Simulation summary

* ScW2Al4 in No. 139, Sn on the Al site (Sn_Al), site fraction 1/16: r2SCAN unit cell dimension a 6.635 angstrom, c-axis lattice parameter 5.311 angstrom, doped-site bond distance d_avg, averaged over the 9 nearest neighbours 2.819 angstrom, per-atom volume change ΔV/V_0 1.325 %
* SrAl4O7 in No. 15, In on the Al site (In_Al) (site 1 of 2), site fraction 1/16: HSE06 unit cell dimension a 13.19 angstrom, length of lattice vector b 9.113 angstrom, c-axis lattice parameter 5.573 angstrom, doped-site bond distance d_avg, averaged over the 4 nearest neighbours 2.040 angstrom, per-atom volume change ΔV/V_0 2.011 %
* SnMoS2Se2 in No. 1, P on the S site (P_S) (site 1 of 4), site fraction 1/12: r2SCAN+rVV10 unit cell dimension a 3.401 angstrom, length of lattice vector b 6.482 angstrom, c-axis lattice parameter 12.66 angstrom, doped-site bond distance d_avg, averaged over the 3 nearest neighbours 2.494 angstrom, per-atom volume change ΔV/V_0 -0.526 %
* Hf2ZnSi in No. 2, Ni on the Si site (Ni_Si), site fraction 1/8: r2SCAN unit cell dimension a 3.735 angstrom, length of lattice vector b 5.327 angstrom, c-axis lattice parameter 7.552 angstrom, doped-site bond distance d_avg, averaged over the 9 nearest neighbours 2.665 angstrom, per-atom volume change ΔV/V_0 -0.135 %
* Ta2V2N3 in Fmmm: r2SCAN unit cell dimension a 5.974 angstrom, length of lattice vector b 5.985 angstrom, c-axis lattice parameter 8.429 angstrom, density ρ 11.15 g/cm^3, ⟨d_NN⟩ 2.111 angstrom, V–neighbour distance averaged over the 4 closest atoms 2.118 angstrom
* CaZrP2 in R3m: r2SCAN unit cell dimension a 3.836 angstrom, c-axis lattice parameter 20.42 angstrom, density ρ 3.701 g/cm^3, ⟨d_NN⟩ 2.722 angstrom, smallest interatomic separation 2.659 angstrom
* β-Ti3Au in Pm-3n, Na substituting for Au, 1 in 8: r2SCAN unit cell dimension a 5.112 angstrom, doped-site bond distance d_avg, averaged over the 12 nearest neighbours 2.951 angstrom, per-atom volume change ΔV/V_0 1.681 %
* MgZn3W4O16 in No. 3: r2SCAN unit cell dimension a 6.756 angstrom, length of lattice vector b 5.714 angstrom, c-axis lattice parameter 6.816 angstrom
* Nb6RhAu in Pm-3, Pd substituting for Au, 1 in 4: r2SCAN unit cell dimension a 5.177 angstrom, doped-site bond distance d_avg, averaged over the 12 nearest neighbours 2.889 angstrom, per-atom volume change ΔV/V_0 -0.314 %
* YIrSi in No. 62, Hf on the Y site (Hf_Y), Hf doping level: 25%: r2SCAN unit cell dimension a 6.736 angstrom, length of lattice vector b 4.142 angstrom, c-axis lattice parameter 7.467 angstrom, doped-site bond distance d_avg, averaged over the 16 nearest neighbours 3.119 angstrom, per-atom volume change ΔV/V_0 -3.058 %
* HCuOF in No. 14: HSE06 unit cell dimension a 5.088 angstrom, length of lattice vector b 6.427 angstrom, c-axis lattice parameter 5.333 angstrom
* Y3MoO6 in R-3, W substituting for Mo (site 2 of 2), 1 in 4: r2SCAN unit cell dimension a 9.486 angstrom, c-axis lattice parameter 10.88 angstrom, doped-site bond distance d_avg, averaged over the 6 nearest neighbours 2.159 angstrom, per-atom volume change ΔV/V_0 -0.026 %
* Li6Nb2O7 in No. 2, P on the O site (P_O) (site 3 of 4), P doping level: 7.14%: r2SCAN unit cell dimension a 5.356 angstrom, length of lattice vector b 5.347 angstrom, c-axis lattice parameter 6.157 angstrom, doped-site bond distance d_avg, averaged over the 6 nearest neighbours 2.388 angstrom, per-atom volume change ΔV/V_0 5.996 %
* SrRhZnIn in R3m: r2SCAN unit cell dimension a 4.402 angstrom, c-axis lattice parameter 17.40 angstrom
* BiRu2AlO6 in No. 146, Ge on the Al site (Ge_Al), site fraction 1/4: r2SCAN unit cell dimension a 5.207 angstrom, c-axis lattice parameter 14.62 angstrom, doped-site bond distance d_avg, averaged over the 6 nearest neighbours 1.921 angstrom, per-atom volume change ΔV/V_0 0.867 %
* Mg2SnGeN4 in No. 7: PBEsol unit cell dimension a 5.330 angstrom, length of lattice vector b 5.713 angstrom, c-axis lattice parameter 8.582 angstrom